Crystal  Symmetry  Case  Theory  Lowest zone-center optical phonon frequency (negative if imaginary) [cm⁻¹]
AgCoO₂ (silver cobaltite)  No. 166  +4.5% shear strain between [0001] and [11-20]  DFT (PBE)  81.77
ordered Cd₀.₅Hg₀.₅S₀.₅Se₀.₅  No. 156  -  Stillinger-Weber (force field)  67.85
Sn₂SbI  No. 156  -  DFT (PBEsol)  54.59
Li₂BaGa₂  No. 139  -  DFT (PBEsol)  81.94